{"formula": "rhombohedral KDySe2", "sg": "R-3m, no. 166", "xc": "r2SCAN+rVV10", "distance to the next valence band [eV]": 0.00}
{"formula": "tetragonal Au5Sb4", "sg": "I4/m, no. 87", "xc": "r2SCAN+rVV10", "permittivity at 633 nm (ε1)": -15, "permittivity at 633 nm (ε2)": 22}
{"formula": "orthorhombic Fe6CoRh5", "sg": "Immm, no. 71", "xc": "r2SCAN", "states at the Fermi level per eV per atom of its element (Fe 3d)": 1.17, "states at the Fermi level per eV per atom of its element (Co 3d)": 0.17, "states at the Fermi level per eV per atom of its element (Rh 4d)": 0.29}
{"formula": "monoclinic Sr2C2At", "sg": "C2/c, no. 15", "xc": "r2SCAN+rVV10", "absorption of a small sphere in water (400 to 700 nm) [μm²/μm³]": 12, "absorption of a small sphere in water (700 to 1350 nm) [μm²/μm³]": 17}
{"formula": "tetragonal Y5IrAg4", "sg": "P4/mmm, no. 123", "case": "193Ir Mössbauer spectrum", "xc": "r2SCAN", "isomer shift against Ir metal (Ir) [mm/s]": 1.65}
{"formula": "triclinic C12H8CuN4O2", "sg": "P-1, no. 2", "xc": "r2SCAN+rVV10", "energy above hull [meV/atom]": 230, "cohesive energy [eV/atom]": 5.30, "density [g/cm³]": 1.85}
{"formula": "rhombohedral MgNi4O8", "sg": "R-3m, no. 166", "xc": "r2SCAN+U", "bulk modulus [GPa]": 118}
{"formula": "tetragonal ScTiPd4Al2", "sg": "P4/mmm, no. 123", "xc": "r2SCAN", "field gradient Vzz (Sc) [×10²¹ V/m²]": -0.16, "field gradient's asymmetry (Sc)": 0.00, "quadrupole coupling size (Sc) [MHz]": 0.838, "highest NQR line (Sc) [MHz]": 0.180, "field gradient Vzz (Ti) [×10²¹ V/m²]": 0.42, "field gradient's asymmetry (Ti)": 0.00}
{"formula": "monoclinic LiFeF4", "sg": "C2/c, no. 15", "xc": "r2SCAN+U", "hole mass (along b) [m_e]": 6.9, "hole mass (normal to the bc plane) [m_e]": 7.1, "hole mass (along c) [m_e]": 9.3}
{"formula": "monoclinic Sc4FeAu", "sg": "C2/c, no. 15", "xc": "r2SCAN", "states at Fermi level with spin-orbit coupling [per eV per atom]": 0.81}
{"formula": "orthorhombic CsPaTeO6", "sg": "Imma, no. 74", "xc": "r2SCAN + spin-orbit coupling", "r2SCAN gap with the coupling [eV]": 2.71}
{"formula": "orthorhombic LiCaSi2", "sg": "Pnma, no. 62", "xc": "r2SCAN", "permittivity at 633 nm (ε1)": 7.9, "permittivity at 633 nm (ε2)": 7.3}